At the LAK level, In4GaAsSb4 in R-3m (at 0.5 GPa) shows a near-Fermi-level density of states (DOS, window half-width ≈ 0.2 eV) of 0.572 states/eV per atom.

At the PET-OMAD-S+D3(BJ) (machine-learned potential) level, a sheet of InGaS2 (on the lattice of InGaSe2) (remark: without LO-TO splitting) shows a highest optical phonon frequency at Γ of 300 1/cm.

At the r²SCAN level, HfSi in Cmmm, No. 65 shows a near-Fermi-level density of states (DOS, window half-width ≈ 0.2 eV) of 0.421 states/eV per atom.

At the HSE06@PBE level, N2SiZn in R3m, No. 160 ([11-20] axis strained by -2.25%, remaining dimensions unchanged) shows a computed bandgap energy of 2.3 eV.

According to GFN1-xTB (tight binding), 3R-WS2 in R3m (+1.2% shear strain between [1-100] and [0001]) has a total energy per atom referenced to zero strain of 0.115 meV per atom and a τ of 0.187 GPa.

According to GGA-PBE, zinc-blende ZnS in F-43m (+0.8% biaxial strain in the (001) plane) has an electron effective mass of 0.18 m0. Experimentally, unstrained ZnS (zincblende, F-43m) has an electron mass of 0.34 m_e (average mass at zone centre).

At the GW (G0W0 from PBE) level, AsCa3Sb in Pm-3m, No. 221 ([110] axis strained by +2.4%, remaining dimensions unchanged) shows a computed minimum direct band gap of 0.845 eV.

According to GGA-PBE, S2Se5Zn7 in R3m, No. 160 ([0001] axis strained by +2.25%, remaining dimensions unchanged) has a computed bandgap energy of 1.1 eV.

At the DFT-LDA level, BiCsF6 in R-3, No. 148 (remark: doubtful) shows a harmonic average of the effective mass of holes over crystal directions of 4.948 m0.

According to GGA-PBE, a free-standing 2D crystal of BrINbO (-1.5% in-plane biaxial strain) has an EA of 4.5 eV.

At the revPBE+D3(BJ) level, 2H-S2Sn in P-3m1, No. 164 (uniaxially strained by +2% along [1-100]) shows a total energy per atom referenced to zero strain of 3.042 meV per atom and a uniaxial stress (tension positive) of 2.291 GPa.

At the GGA-PBE level, Cd3S3SeZn in R3m, No. 160 shows an enthalpy of formation of -0.7 eV/atom.

According to MACE-MPA-0 (machine-learned potential), BaSrTi2O6 in Imm2 (+2.4% biaxial strain in the (010) plane) has a volume of 13 Å^3/atom.

At the HSE06@PBE level, LaNaO6Sn2 in Fm-3m, No. 225 (at 2.5 gigapascals) shows a computed bandgap energy of 3.7 eV.

According to GGA-PBEsol, In9La2Sc in P-3m1, No. 164 (+1% equibiaxial strain in (0001)) has an out-of-plane strain normal to (0001) of -0.701 %.

According to GGA-PBE, ordered Sc0.6In0.4N in R-3m, No. 166 (+0.75% equibiaxial strain in (0001)) has a computed bandgap energy of 1.3 eV.

At the SCAN level, hcp Ag in P63/mmc, No. 194 shows a near-Fermi-level density of states (DOS, window half-width ≈ 0.2 eV) of 0.279 states/eV per atom and a mean carrier speed at the Fermi energy of 13.60 10⁵ m/s.

According to GGA-PBE, GaInN3Sc in C2/m, No. 12 has an electron effective mass of 0.20 m0.

At the GGA-PBEsol level, BaO6SrZr2 in Fm-3m, No. 225 shows an enthalpy of formation of -3.4 eV/atom.

According to revTPSS, CoFe2Pd in P4/mmm, No. 123 has a net spin moment of 1.9 μ_B/atom.

At the GGA-PBEsol level, Co8Fe3Pd in P2/m, No. 10 (-2% equibiaxial strain in (010)) shows a net spin moment of 1.7 μ_B/atom.

According to GGA-PBE, Ge3Si3N8 in Cc (+0.75% biaxial strain in the (001) plane) has a unit-cell edge length a of 8.140 Å, a lattice constant b of 14.04 Å, a c of 5.800 Å, a density ρ of 4.152 g/cm³, a mean nearest-neighbour (NN) spacing of 1.771 Å and a smallest first-neighbour distance of silicon of 1.733 Å.

At the SCAN level, K2NiF4-type O4Sr2V (+1.5% equibiaxial strain in (110)) shows a near-Fermi-level density of states (DOS, window half-width ≈ 0.2 eV) of 0.276 states/eV per atom, a spin polarisation near the Fermi level of 98.71 % and a maximum atom-resolved spin moment of 0.997 μB.

According to HSEsol, rutile TiO2 in P42/mnm (-1.2% biaxial strain in the (110) plane) has a computed bandgap energy of 3.2 eV. Measurements on unstrained TiO2 (rutile, P42/mnm) find a band gap of 3.0 eV (direct).